Formula  Symmetry  Method  Calculated E$_{g}$ [eV]
tetragonal Al$_{2}$LaO$_{6}$Y  P4/mmm  HSE06@PBE  4.86
hexagonal SeZr  P6$_{3}$/mmc  GGA-PBEsol  0.00